Computed values

LiLa4NiO8 [Cmmm], (131) surface, ending in half a plane of O over 2 La, from the bulk band edges by r2SCAN+U => valence band maximum below the vacuum level 5.71 eV
CsEuBr3 [Pnma], (010) surface, ending in Br over Eu, from the bulk band edges by r2SCAN+rVV10 => valence band maximum below the vacuum level 2.99 eV